Computed values

## Y2InN in Cmcm
DFT-r2SCAN results
V/N: 20.5 Å^3/atom